Simulation summary

Crystal & Space group & measured & Functional & Bulk modulus [GPa] \\
\hline
La2RhIr3 & R-3m, No. 166 & - & DFT (r2SCAN) & 176 \\
C3H10Cu2N14 & P-1, No. 2 & - & r2SCAN+rVV10 & 18 \\
monoclinic Dy2O3 & C2/m & Dy2O3 (Mn2O3 type, Ia-3): bulk modulus 149.51 GPa (polycrystal, 298 K, isothermal, resonance) & DFT (r2SCAN) & 161 \\
MgPt6Cu & Fm-3m, No. 225 & - & DFT (r2SCAN) & 224 \\